Computed values

crystal  symmetry  functional  effective density of valence states at 300 K [per cm³]  distance to the next valence band of its spin [eV]  distance to the valence top of the other spin [eV]
PuBr2Cl2  Cmmm  r2SCAN+rVV10  1.1e+20  0.21  0.41
Cs<sub>3</sub>Y<sub>2</sub>PuSe<sub>6</sub>  C2/m, #12  r2SCAN+rVV10  1.2e+21  0.00  0.93
BaCa<sub>2</sub>AgF<sub>8</sub>  P-1, #2  DFT (r2SCAN)  4.8e+20  0.41  0.16
CoP4O12  P-1  r2SCAN+U  8.7e+20  0.00  0.02
K<sub>3</sub>Na<sub>3</sub>MnCl<sub>8</sub>  R-3m, #166  r2SCAN+U+rVV10  7.2e+20  0.00  1.04
Rb<sub>2</sub>AgGdCl<sub>6</sub>  Fm-3m, #225  r2SCAN+rVV10  3.5e+20  0.00  0.05
KEuP4O12  P21/c  DFT (r2SCAN)  1e+21  0.00  0.19
Cs2CrBr2Cl2  Cmce  r2SCAN+U+rVV10  3.5e+20  0.05  1.83
Rb8CmO6  P-1  r2SCAN+rVV10  8e+20  0.00  0.57
Pb3V4O3F19  Cc  r2SCAN+U  8.1e+20  0.00  1.77
CrP2O6  C2/c  r2SCAN+U  6.3e+20  0.00  0.39
CsSrCrO<sub>4</sub>  P2<sub>1</sub>/m, #11  r2SCAN+U  3.1e+20  0.02  2.47